DFT results

| crystal | symmetry | case | functional | remark | result |
|---|---|---|---|---|---|
| transition state of neutral hydrolysis of the Ti-O bond in Ti(OH)3-OTi(OH)3 (TiO2 cluster) in aqueous solution | - | 2 further explicit waters, in pure water, hydrolysis; at this point: Ti-O breaks | B3LYP-D4/C-PCM | - | length of the Ti–O bond to the leaving group 2.940 Å; imaginary frequency magnitude 55 cm⁻¹ |
| pristine TiN(100) surface | - | reaction BCl3 → BCl2* + Cl* (dissociative adsorption), 1.16 nm² surface cell | rev-vdW-DF2//r²SCAN+rVV10 | r2SCAN+rVV10 missed its lab check on barriers | Ea from the adsorbed state 0.13 eV; saddle-point energy relative to the separated reactants -2.00 eV; ΔE‡_rev -0.01 eV; overall activation energy, largest rise from any state to a later one 0.14 eV |
| wurtzite zinc(II) oxide | - | N_O-Ag_Zn, charge -1, C3v symmetry, atom: the defect's N, with 3 Zn and 1 Ag as neighbours | r2SCAN | - | on-site force constant along the stiffest axis (all other atoms fixed) 17.9 eV/Å²; middle eigenvalue of the on-site force-constant matrix with all other atoms held fixed 17.9 eV/Å²; self-force constant along the softest principal axis with the rest of the lattice frozen 8.98 eV/Å² |
| amorphous Al2O3 between Mo(110) electrodes with 6.2 more O per nm² | - | O atom (bonded to 3 Al at 1.76 to 1.83 Å; 2.5 Å from the defect's centre; 3.3 Å into the amorphous Al2O3 from the electrode's outer plane) at an O vacancy (3.7 Å into the amorphous Al2O3 from the electrode's outer plane) in a stack | r²SCAN ΔSCF | atoms' shifts narrowly missed their lab check; one small model of the interface; the stack has a lower, rebuilt form | O 1s core-level shift relative to the same atom in the defect-free structure -0.13 eV |
| bare Cu2O(111) | - | surface Cu atom (bonded to O, and to Cl of the adsorbate; 0.6 Å below the adsorbate-free surface's top heavy atom) beside reacted SiH2Cl2 (split into ClH2Si (on Cu and O) and Cl (on Cu)), coverage 0.81 per nm² | r²SCAN ΔSCF on r²SCAN+rVV10 geometries | its lab check passed, but had no case like this; another termination may be more stable; the surface is metastable, as it has a lower form; includes a rearrangement of the slab; other products may be lower; less sure for a transition metal in a compound | ΔBE(Cu 2p3/2) vs. the substrate peak 0.34 eV; Cu 2p3/2 XPS shift due to initial-state effects, measured from the substrate's own peak -0.34 eV; Cu 2p3/2 core-level shift from the substrate line (final-state part only) 0.68 eV |
| amorphous In-Ga-Zn-O (In:Ga:Zn = 2:1:3) | - | O atom (of a hydroxyl; neighbours Ga at 1.94 Å (which has 4 O), Zn at 2.03 Å (4 O), Zn at 2.28 Å (5 O); H at 0.986 Å; 0.99 Å from the defect) at interstitial H (charge -1; as a hydroxyl; nearest metals Zn at 2.4 Å, Ga at 2.4 Å, Zn at 2.4 Å, Zn at 2.7 Å and Ga at 3.1 Å) | r2SCAN | such values missed their lab check; a learned potential made the glass; it may ionize in a larger cell; metals trap two of the electrons, and in HSE06 such forms are almost never as stable as charge +1 | ¹⁷O C_Q -5.20 MHz; EFG asymmetry parameter η 0.47 |
| quartz (silicon dioxide) | P3221, no. 154 | O_i-Sn_Si, lowest-energy configuration for each charge state | HSE06 | not checked against measurements | relaxation volume in charge state +1 with the Fermi level at the valence band maximum 22.7 Å³; defect relaxation volume in charge state +1 at EF = E_CBM 39.5 Å³ |
| zinc-blende boron nitride | - | B_N defect, total magnetization (μB): 0 for q = +4, 1 for q = +3 | HISS | one charge is never the lowest (negative U); an unsure charge correction; such barriers missed their lab check, and real ones can be far lower | Marcus barrier for electron capture in charge state +4 1.75 eV; ΔEb for hole capture, q = +3 (classical, from potential energy curves along the configuration coordinate) 0.09 eV; Marcus barrier for hole capture in charge state +3 0.06 eV |